Computed values

Formula & Symmetry & Functional & Remark & Net magnetic moment [μB per atom] \\
\hline
RuNi23Co8 & P4/mmm, tetragonal & r²SCAN & the magnetic order is undecided & 1.05 \\
Zr3GaC & Pm-3m & r²SCAN & - & 0.00 \\
TlAs3O8 & P-3 & HSE & - & 0.00 \\
Ru2YP2 & I4/mmm, tetragonal & r²SCAN & - & 0.00 \\
Mg2As2O7·2H2O & P21/c, monoclinic & r²SCAN & - & 0.00 \\
Co16GeSi15 & Fm-3m, cubic & r²SCAN & - & 0.47 \\
Mn2LiN3 & Cmc21, orthorhombic & r²SCAN & - & 0.00 \\
zirconium pentatelluride (ZrTe5) & Cmcm, orthorhombic & r2SCAN+D4 & - & 0.00 \\
Pd3S8 & R-3, rhombohedral & r2SCAN+rVV10 & - & 0.00 \\
SnY2Se & I41/amd, tetragonal & r2SCAN+rVV10 & - & 0.00 \\
brezinaite (Cr3S4) & C2/m, monoclinic & r²SCAN & - & 0.00 \\
PtSc4Te & Pnma, orthorhombic & r²SCAN & - & 0.00 \\
BeGeN2 & Pna21 & r²SCAN & - & 0.00 \\
OsBe8Zn7S16 & P1, triclinic & r²SCAN & - & 0.00 \\
Mo2ScO6 & P42/mnm, tetragonal & HSE & the magnetic order is undecided & 0.33 \\
Ag23CuP8O32 & I-4, tetragonal & HSEsol & - & 0.00 \\
Ni3SrB & P6/mmm, hexagonal & r²SCAN & - & 0.00 \\
Ga6Co5 & Immm, orthorhombic & r²SCAN & - & 0.00 \\
Cr7PdMn16O32 & P1, triclinic & HSE & the magnetic order is undecided & 0.39 \\
Sn2TiO4 & P42/mbc, tetragonal & HSE & - & 0.00 \\
2H-gallium(II) sulfide & - & vdW-DF3-opt2 & - & 0.00 \\
nitratine (NaNO3) & R-3c & r²SCAN & - & 0.00 \\
GaCd2AgS4 & I-42m, tetragonal & r2SCAN+rVV10 & - & 0.00 \\
ZnCuAgGeTe4 & I-4, tetragonal & r2SCAN+rVV10 & - & 0.00 \\